{"formula": "H_i near the interfaces of the HfO2/SiO2/Si(110) stack", "case": "1.8 Å into the amorphous SiO2 from interface 1, the upper (110) face of Si against SiO2, bonded to 1 O at charge +1, bonded to 1 Hf + 1 Si at charge -1", "xc": "HSE06", "remark": "one site in one model; the H stays a proton, with its electrons on the stack's own atoms; this method missed its lab check", "isotropic Si-29 hyperfine coupling of the atom with the most spin (charge state 0) [MHz]": -230.0}
{"formula": "solid Li2(C11H26N3)2 (C11H26N3 has SMILES CN(C)CCN(C)CC[N-]C(C)(C)C)", "case": "molecular solid, space group P21/c, 4 f.u. per primitive cell, ordered approximation to the disordered crystal", "xc": "rev-vdW-DF2", "density [g/cm³]": 1.031, "lattice constant along the unique axis [Å]": 9.485}